Calculated properties

[r2SCAN+rVV10] WF6 adsorbed on low-cristobalite SiO2(101) with a surface OCH3 density of 4.9 nm⁻², associative (non-dissociative) adsorption at 0.61 nm⁻²: shortest nonbonded W···O distance between adsorbate W and surface O = 3.62 Å, largest W-F bond length change, adsorbed minus free molecule = -0.009 Å